First-principles data

| Crystal | Symmetry | Method | Result |
|---|---|---|---|
| LuHg₂ | No. 191 | r²SCAN+rVV10 | net spin moment 0.0 μ_B/atom |
| Ga9As7S2Cl2 | Pmn21 | vdW-DF3-opt2 | cell volume per atom 24 Å3/atom |